Calculated properties

At the HSE06 level, CuMgO2 in I41/amd shows a computed E_g^dir of 3.93 eV.

According to r²SCAN, the Y-Ru-Rh-Ga compound YRu2RhGa4 in R-3m has a DOS(E_F) of 0.42 per eV per atom.

At the r²SCAN level, the Zr-Ti compound Zr3Ti2 in C2/c shows an electric field gradient V_zz at Ti of -1.99 ×10²¹ V/m², an EFG asymmetry (Ti) of 0.78, a Ti quadrupolar coupling constant C_Q (absolute value) of 11.9 MHz and a highest-frequency Ti NQR line of 2.38 MHz.

At the r²SCAN level, Cu2AgAl2 in P4/mbm shows a number of 3d electrons per copper atom in filled states of 9.7, an occupied Cu 3d band center relative to the Fermi level of -4.25 eV, a number of 4d electrons per silver atom in filled states of 9.8, an occupied Ag 4d band center relative to the Fermi level of -5.64 eV, a number of 3p electrons per aluminum atom in filled states of 2.7 and an occupied Al 3p band center relative to the Fermi level of -4.32 eV.